First-principles data

Q: What does r2SCAN give for a neutral vacant Ga site in Ga2Mo2TaB4 (space group Immm) (Ga-rich limit)?
A: The formation energy is 0.22 eV.

Task: estimate the r2SCAN+rVV10 result for NbSeO3F3 (space group R-3).
Answer: average volume per atom 14.1 A^3/atom

Task: estimate the r2SCAN result for the (100) surface of Hf5Mg2O12 (space group P-1).
Answer: r2SCAN energy change on adsorption of CH4 without dissociation -0.14 eV

Q: What does HSE06 give for Ta2BaSe4 (space group Pbcm)?
A: The calculated band gap is 0.91 eV.

Task: estimate the r2SCAN+rVV10 result for PbCa7Se6S2 (space group P4/mmm).
Answer: B_0 56 GPa

Task: estimate the HSE06+D3 result for BiAsSe3 (space group Pnma).
Answer: calculated E_g (direct) 1.20 eV and crystallographic density D_x 7.00 g/cc

Task: estimate the HSE06 result for orthorhombic perovskite InLaO3.
Answer: calculated E_g (direct) 4.40 eV

Task: estimate the r2SCAN result for the (110) surface of BiGa8As7 (space group F-43m) (remark: on the GaAs side of (110), next to As and Ga).
Answer: adsorption energy ΔE_ads of H2 dissociated into neighboring fragments, calculated with r2SCAN 0.29 eV

Task: estimate the r2SCAN+rVV10 result for InCsF3 (space group Fm-3m).
Answer: calculated band gap 3.18 eV

Task: estimate the r2SCAN result for the (100) surface of La4BaSi3 (space group I4/mcm).
Answer: surface energy 0.71 J/m2

Q: What does r2SCAN give for BaCu6Al5 (space group I-42d)?
A: The B_0 is 98 GPa.

Q: What does r2SCAN give for Ti24N31 (space group Cmmm)?
A: The ⟨γ⟩_Wulff is 0.28 J/m2, the fractional area of the dominant set of symmetry-equivalent faces on the Wulff polyhedron is 84 %, the particle flatness (Wulff model) is 9.52, the Wulff shape elongation is 1.21 and the Wadell sphericity of the Wulff polyhedron is 0.42.